Compound  Case  Method  Remark  Result
Fe_6/O-TiN(111) (full O layer on the next N sites)  most stable configuration found, no reaction with the surface  r2SCAN+rVV10  this method missed its lab check; a larger cell may hold a lower, longer shape; an idealized termination  single-atom removal energy, referenced to an isolated adatom on the surface 1.02 eV
Nb_6/CoSi₂(111) (bare, Si-Co-Si-terminated)  most stable configuration found, no reaction with the surface  r2SCAN+rVV10  this method missed its lab check; a larger cell may hold a lower, longer shape; rests on an intact structure that is metastable against reacting with the surface  single-atom removal energy, referenced to an isolated adatom on the surface -1.00 eV; energy required to break up into separate 4- and 2-atom clusters on the surface 0.07 eV; energy required to break up into separate 3- and 3-atom clusters on the surface -1.29 eV